DFT results

Crystal; Symmetry; Theory; Result
NaMnCdGe2; P21/m, monoclinic; DFT (r2SCAN); "crystal density 5.26 g cm⁻³; formation energy ΔEcp relative to the most competing phases 71 meV atom⁻¹; cohesion energy 2.71 eV per atom; N(EF) 0.25 per eV per atom"
BaMgGe; Pnma, orthorhombic; hybrid DFT (HSE06); computed direct band gap 0.35 eV
KSbS2; C2/c, monoclinic; derived from perturbation theory for the dielectric response (r²SCAN); "greatest of the three principal refractive indices 2.73; average transverse effective charge of antimony 2.86 e"
Mg2RhAl; F-43m, cubic; r²SCAN, from the optical spectrum; Drude plasma frequency 6.69 eV
CsSrAs; P4/nmm, tetragonal; hybrid DFT (HSE06); computed direct band gap 1.87 eV
Td-MoTe2; -; r²SCAN+rVV10; "current spin polarisation (positive for majority spin) 0.0 %; RMS Fermi velocity vF,rms 2.19 10⁵ m/s; minimum plasma frequency over all directions 0.85 eV; resistivity × mean free path (ρλ) 112.1 10⁻¹⁶ Ω m²; resistivity–mean free path product along the most favorable axis 98.6 10⁻¹⁶ Ω m²; worst-axis ρλ product 138.5 10⁻¹⁶ Ω m²"
TlBa2NbO6; Fm-3m, cubic; DFT (r2SCAN); "hole effective mass in the heaviest direction 0.77 m_e; splitting between the top two valence bands at the VBM 0.00 eV; minimum energy separation to the next conduction band for states near the CBM 1.23 eV; closest approach in energy of the top valence band to the next lower band around the VBM 0.00 eV; splitting between the spin-up and spin-down conduction band minima 0.00 eV; energy separation between the VBM and the opposite-spin valence band edge 0.00 eV"
CaP2Br2; P21, monoclinic; r²SCAN+rVV10; V/N 27.6 Å3/atom
NaAuS2; Amm2, orthorhombic; r²SCAN, of the electrons alone, at long wavelengths; linear birefringence 1.313
Lu3Al2F15; P-1, triclinic; DFT (r2SCAN); computed band gap 7.06 eV
SrHgO2; R-3m, rhombohedral; an independent-particle absorption spectrum (r²SCAN, shifted to HSE06's gap); "optical anisotropy Δn (589 nm) 0.359; 589 nm refractive index 1.97; computed optical absorption edge minus bandgap 0.40 eV"
ZrO(SO4); C2/c, monoclinic; DFT (r2SCAN); "crystal density 3.49 g cm⁻³; formation energy ΔEcp relative to the most competing phases 45 meV atom⁻¹; cohesion energy 5.63 eV per atom"
monoclinic TiO; -; DFT (r2SCAN); "current spin polarisation (positive for majority spin) 0.0 %; minimum plasma frequency over all directions 0.65 eV; largest plasma energy ħω_p along any direction 1.10 eV; resistivity × mean free path (ρλ) 123.9 10⁻¹⁶ Ω m²; resistivity–mean free path product along the most favorable axis 80.0 10⁻¹⁶ Ω m²; worst-axis ρλ product 184.5 10⁻¹⁶ Ω m²"
alpha-MnTe; -; hybrid DFT (HSE06); net magnetic moment μ 0.00 μ_B/atom
TaTe3; P21/m, monoclinic; DFT (r2SCAN); "RMS Fermi velocity vF,rms 6.87 10⁵ m/s; difference between the largest and smallest ωp from the r²SCAN meta-GGA 4.45 eV"
Ag3SCl; R3m, rhombohedral; hybrid DFT (HSE06); computed band gap 0.00 eV